Calculated properties

When BiGeTe3 (Cmc21, #36) is calculated with r²SCAN+rVV10, the density is 6.45 g/cc, the energy relative to the most stable decomposition products is -28 meV per atom and the E_coh is 3.01 eV atom⁻¹.